Computed values

Calculations on hexagonal La-Pd-Tl compound LaPdTl (P-62m) (r2SCAN-relaxed structure) with LAK + Boltzmann transport with a constant mean free path (remark: the same calculation in r2SCAN missed its lab check; so anisotropic that a polycrystal's value can lie far from the mean) yield an ordinary RH at 295 K (H ∥ a, low-field limit, negative if electron-like) of 1.64 ×10⁻¹⁰ m³/C, a low-field ordinary Hall coeff. (295 K, B ∥ c, n-type negative) of 11.0 ×10⁻¹⁰ m³/C and a directional mean of the ordinary Hall coefficient for ωcτ ≪ 1 at 295 K (RH < 0 for electrons) of 4.75 ×10⁻¹⁰ m³/C. Calculations on Rh on Si's site in diamond cubic Si (Fd-3m) (charge +1) with DFT-HSE06 (remark: from a small supercell, whose images affect the defect strongly) yield a direction-independent on-site spring constant k of rhodium of 13.9 eV/Å².